First-principles data

formula, symmetry, method, shortest Rh–Bi bond length [Å], shortest Au–Bi bond length [Å], shortest Ba–Au bond length [Å]
Au1 Ba1 Bi2 Rh1, P21/m, r²SCAN+rVV10, 2.67, 2.91, 3.42